Q: What does HSE06 (relaxed in HSE06) give for F occupying the oxygen site in a-InGaZnO4 cooled from the melt at 270 K/ps (at an O site originally bonded to Ga at 1.88 Å, In at 2.18 Å, Ga at 2.22 Å, In at 2.30 Å) (remark: a learned potential made the glass; not checked against measurements; one site in one model; may include the glass's own relaxation; includes a lasting rearrangement of the glass)?
A: The (1+/1−) defect level below the bottom of the conduction band is -0.31 eV.

Task: estimate the rev-vdW-DF2 result for the band of the Mo-N stretch of N bonded to C and Mo (mixed with the rock of CH3 bonded to C; C-N stretch of N bonded to C and Mo; one mode per cell) at the reacting site after the step O-H* + Mo(NtBu)2(NMe2)2 → O-Mo(NtBu)2(NMe2)* + HNMe2 on α-cristobalite SiO2(101) with a single-silanol density of 4.9 nm⁻² (1.6 nm² cell) (remark: not checked against measurements; the product may have lower forms).
Answer: IIR per cell (E ⊥ surface) 5.3 km/mol